Computed values

ScInO3 (R32) (biaxially strained by -1% in the (0001) plane) was studied in r²SCAN, where its (0001) out-of-plane strain equals 1.006 %. Within DFT-LDA, CdCu3S4 (P4mm) (remark: doubtful: it includes the strain energy of another functional's geometry) is found to have an E_form of -0.07 eV per atom. iron(III) niobate (Cmmm) (AFM stacking of FM (001) layers) was studied in DFT-LDA, where its net spin moment equals 0.00 Bohr magnetons per atom. InC (Fm-3m) was studied in GGA-PBEsol, where its density ρ equals 7.780 g/cm3, its mean NN distance equals 2.383 angstrom, its cell length a equals 4.766 angstrom and its mean bond length between the In site and its 6 nearest neighbours equals 2.383 angstrom.